We ran DFT-LDA on BaAu2Al2 (P4/nmm) (at 0.5 GPa) and found that its calculated bandgap energy is 0.00 eV.
Experiment gives unstrained Cu2CdSiS4 (orthorhombic, Pmn21) a band gap of 2.45 eV. We ran HSE on wurtzite-stannite Cu₂CdSiS₄ ((010) in-plane biaxial strain of +0.75%) and found that its calculated bandgap energy is 2.31 eV.
When hexagonal W₃VSe₈ (P6̄m2, #187) ((101̄0) in-plane biaxial strain of +0.8%) is calculated with PBEsol+DMFT, the maximum dynamically screened moment of a d shell in the paramagnetic state is 0.598 Bohr magnetons, the maximum equal-time d-shell moment is 1.886 Bohr magnetons and the quasiparticle mass renormalization is 1.543.
When C12H9NOS2 (P21/c) is calculated with r2SCAN+D3(BJ) (remark: doubtful: the cell isn't fully relaxed), the directionally averaged hole effective mass (harmonic mean) is 1.934 m0.
We ran PET-OMat-S (machine-learned potential) on trigonal CoNi₃Sn₂ (P3̄m1, #164) ((0001)-plane biaxial strain: -3.6%, cell clamped out of plane) and found that its strain energy Es is 49.17 meV per atom and its ⟨σ∥⟩ (tension positive) is -17.06 GPa.
When hexagonal SrLiSn (P6̄m2, #187) is calculated with HSE03, the atomic volume is 28.6 Å³ per atom.
When orthorhombic CrMnAs₂ (Pmn2₁, #31) is calculated with DFT-LDA, the electronic density of states near the Fermi level (within about 0.2 eV) is 0.691 states/eV per atom, the spin polarization around the Fermi energy is 4.47 % and the maximum atom-resolved spin moment is 1.899 Bohr magnetons.
When SnP2O6F2 (P-3) is calculated with optPBE-vdW (remark: doubtful: it includes the strain energy of another functional's geometry), the E_form is -2.28 eV per atom.